First-principles data

Calculations on a neutral Sc monovacancy ($\mathrm{V_{Sc}}$) (14-fold site) in intermetallic YSc$_4$Ir$_5$ (space group P4/mmm) (40-atom cell) with r²SCAN yield a mean outward shift of the defect site's first shell of neighbours of -0.037 Å and a largest shift of a host atom of 0.153 Å.